First-principles data

## atomic C on the Mo(111) surface, 1.9 C atoms/nm², most stable site
rev-vdW-DF2 results
height of the carbon atom over the uppermost atoms of the pristine surface: 0.38 Å
C–Mo nearest-neighbour distance: 2.06 Å
QTAIM charge of C: -1.14 e